At the DFT (PBE) level, CsTc2P2 [I4/mmm] shows an average volume per atom of 23.0 A^3/atom. At the r2SCAN+rVV10 level, Sr2AsI [R-3m] shows an E_f of -1.71 eV per atom. At the hybrid DFT (HSE06) level, tin(II) iodide (SnI2) [R-3m] shows a computed VBM–CBM gap of 2.32 eV. In the lab, SnI2 (C2/m) shows a band gap of 2.4 eV. At the DFT (r2SCAN) level, Ca2(H2PO4)(PO4) [C2] shows an E_f of -2.55 eV per atom. In experiments on CaHPO4 (P-1), the formation enthalpy is -1814.4 kJ/mol (single crystal, 298 K). At the RPBE level, Os on Ru(0001) at 50 °C and 5 Pa with −1% applied strain (remark: counted from water less hydrogen) shows a ΔE(O*) of 0.09 eV. According to DFT (r2SCAN), wurtzite MgS [P63mc] has an E_f of -1.65 eV per atom. Experiment gives MgS (Fm-3m) a formation enthalpy of -346 kJ/mol (298.15 K). According to HSE06 with PBE spin-orbit shift and PBE potential alignment, cation-first AlGaP2 on +1.25% strained Si (remark: positive if it keeps its carrier in the second material) has a ΔE_v of 1.16 eV and a CB offset of 0.0774 eV. According to HSE06+D3, Sc2CO [R-3m] has a computed minimum direct band gap of 0.93 eV, a calculated density of 4.25 g cm⁻³ and an energy above the convex hull of competing phases of -63 meV/atom. According to hybrid DFT (HSE06), NaAgBr2 [R-3m] has a computed minimum direct band gap of 3.70 eV. At the hybrid DFT (HSE06) level, lead bismuth niobate (PbBi2Nb2O9) [I4/mmm] shows a computed minimum direct band gap of 3.42 eV. At the r2SCAN level, SnS, doped with 10^20.02 cm⁻³ Na, grown at 600 °C with anion share 0.9 shows a log10 of the free hole concentration p in cm⁻³ of 20.28, an acceptor level measured from the valence-band edge of 0.00141 eV and a supersaturation (μ − μ_sat) of -0.234 eV. At the DFT (r2SCAN) level, Sr3H2(BH4)2F2 [Cc] shows a calculated density of 2.96 g cm⁻³, an energy above the convex hull of competing phases of 2 meV/atom and an E_coh of 3.66 eV per atom.